DFT results

When the C-C pair (C_O–C_O) in low quartz (O₂Si) (charge-state-specific ground-state geometry) is calculated with HSE06 hybrid DFT (remark: depends on the cell's size; not checked against measurements), the pressure coefficient of the (0/-1) charge transition level with respect to the valence band edge is 41 meV/GPa and the pressure coefficient of the (0/-1) transition level relative to the conduction band, as depth below the CBM is 64 meV/GPa.
When a Ti atom occupying an Al lattice site (Ti_Al) in rhombohedral AlLaO₃ (charge-state-specific ground-state geometry) is calculated with r2SCAN meta-GGA (remark: rough, as the host's stress is far from linear; not checked against measurements), the pressure coefficient of the (+1/0) charge transition level with respect to the valence band edge is 18 meV/GPa and the pressure coefficient of the (+1/0) transition level relative to the conduction band, as depth below the CBM is -24 meV/GPa.
We ran HSE06 hybrid DFT on the Cd-vacancy pair (Cd_Ga–V_Ga) in zinc-blende GaP [F-43m] (charge-state-specific ground-state geometry) (remark: the pair may not be bound; an unsure charge correction; not checked against measurements) and found that its pressure coefficient of the (-3/-4) charge transition level with respect to the valence band edge is 14 meV/GPa and its pressure coefficient of the (-3/-4) transition level relative to the conduction band, as depth below the CBM is -34 meV/GPa.